According to HSE06 hybrid DFT, Pt2Ni2AgRu3 (P1) (remark: doubtful: it includes the strain energy of another functional's geometry) has an energy relative to the I4mm order of -59.72 meV/atom. At the N12 level, LaSnO2Br (Fmm2) (remark: doubtful: it includes the strain energy of another functional's geometry) shows an energy relative to the I4mm order of 1.170 meV/atom.